* monoclinic Tb<sub>2</sub>ThNi<sub>2</sub> [C2/m]: r²SCAN formation energy -0.34 eV per atom